First-principles data

Eu2PdH4 (space group Pnma), (100) surface, ending in half a plane of Eu2H2 over Eu, 3 H, Pd, Pd, 3 H, Eu and Eu2H2
functional: DFT-r2SCAN
remark: The ionisation energy lies outside the usual range, so it may be wrong
moment within spheres of topmost atoms (Eu): 6.71 μB